Computed values

Compound	Symmetry	Case	Method	Remark	Result
LaAgOS	P4/nmm	electrons as charge carriers	r2SCAN with spin–orbit coupling	-	(S²σ/τ)_max at T = 300 K 2.4 ×10¹⁰ W/(m K² s); (S²σ/τ)_max at T = 600 K 6.2 ×10¹⁰ W/(m K² s); (S²σ/τ)_max at T = 900 K 9.9 ×10¹⁰ W/(m K² s)
Ba<sub>2</sub>MgAsP	Cmc2<sub>1</sub>	holes	r2SCAN with spin–orbit coupling	The undoped crystal's own electrons and holes change the coefficient by 10 μV/K or more up to 10¹⁸ per cm³ at 900 K, and the second set's often at heavier doping and lower temperature too. Those values hang on the gap, and on giving electrons and holes the same relaxation time. r2SCAN usually makes a gap too narrow. HSE06 gives these bands a gap of 1.37 eV	(S²σ/τ)_max at T = 300 K 4.1 ×10¹⁰ W/(m K² s); (S²σ/τ)_max at T = 600 K 11 ×10¹⁰ W/(m K² s); (S²σ/τ)_max at T = 900 K 17 ×10¹⁰ W/(m K² s)
SrCaS<sub>6</sub>	C2	holes	r2SCAN with spin–orbit coupling	-	(S²σ/τ)_max at T = 300 K 3.6 ×10¹⁰ W/(m K² s); (S²σ/τ)_max at T = 600 K 9.9 ×10¹⁰ W/(m K² s); (S²σ/τ)_max at T = 900 K 17 ×10¹⁰ W/(m K² s)
Mg5TeSe4	I-4m2	electrons	r2SCAN with spin–orbit coupling	-	(S²σ/τ)_max at T = 300 K 1.9 ×10¹⁰ W/(m K² s); (S²σ/τ)_max at T = 600 K 5.1 ×10¹⁰ W/(m K² s); (S²σ/τ)_max at T = 900 K 11 ×10¹⁰ W/(m K² s)
AlN	Fm-3m	electrons	r2SCAN with spin–orbit coupling	-	(S²σ/τ)_max at T = 300 K 8.0 ×10¹⁰ W/(m K² s); (S²σ/τ)_max at T = 600 K 26 ×10¹⁰ W/(m K² s); (S²σ/τ)_max at T = 900 K 58 ×10¹⁰ W/(m K² s)
Zn<sub>3</sub>BeTe<sub>4</sub>	I-42m	electrons as charge carriers	r2SCAN with spin–orbit coupling	-	(S²σ/τ)_max at T = 300 K subject to abs(S) ≥ 100 μV/K 18 ×10¹⁰ W/(m K² s)
Li<sub>2</sub>Pt(OH)<sub>6</sub>	P-3	electrons as charge carriers	HSE06 with spin–orbit coupling	-	(S²σ/τ)_max at T = 300 K 18 ×10¹⁰ W/(m K² s); (S²σ/τ)_max at T = 600 K 41 ×10¹⁰ W/(m K² s); (S²σ/τ)_max at T = 900 K 61 ×10¹⁰ W/(m K² s)
SrCa<sub>5</sub>O<sub>6</sub>	C2/m	electrons as charge carriers	HSE06 with spin–orbit coupling	-	(S²σ/τ)_max at T = 300 K 11 ×10¹⁰ W/(m K² s); (S²σ/τ)_max at T = 600 K 31 ×10¹⁰ W/(m K² s); (S²σ/τ)_max at T = 900 K 54 ×10¹⁰ W/(m K² s)
BeSiAsP	Cc	holes	HSE06 with spin–orbit coupling	-	(S²σ/τ)_max at T = 300 K subject to abs(S) ≥ 100 μV/K 11 ×10¹⁰ W/(m K² s)
Zn3SeS2	Cc	electrons	HSE06 with spin–orbit coupling	-	(S²σ/τ)_max at T = 300 K 1.7 ×10¹⁰ W/(m K² s); (S²σ/τ)_max at T = 600 K 4.7 ×10¹⁰ W/(m K² s); (S²σ/τ)_max at T = 900 K 8.4 ×10¹⁰ W/(m K² s)
InGa<sub>2</sub>Sb<sub>3</sub>	Cc	holes	r2SCAN with spin–orbit coupling	The undoped crystal's own electrons and holes change the coefficient by 10 μV/K or more up to 10¹⁸ per cm³ at 300 K, up to 10¹⁹ at 600 K and up to 10¹⁹ at 900 K, and the second set's often at heavier doping and lower temperature too. Those values, of which some even have their sign reversed, hang on the gap, and on giving electrons and holes the same relaxation time. r2SCAN usually makes a gap too narrow. HSE06 gives these bands a gap of 0.40 eV	(S²σ/τ)_max at T = 600 K subject to abs(S) ≥ 100 μV/K 12 ×10¹⁰ W/(m K² s); (S²σ/τ)_max at T = 900 K subject to abs(S) ≥ 100 μV/K 25 ×10¹⁰ W/(m K² s)
BaCaZnTe<sub>3</sub>	Cmcm	holes	r2SCAN with spin–orbit coupling	-	(S²σ/τ)_max at T = 300 K subject to abs(S) ≥ 100 μV/K 4.8 ×10¹⁰ W/(m K² s)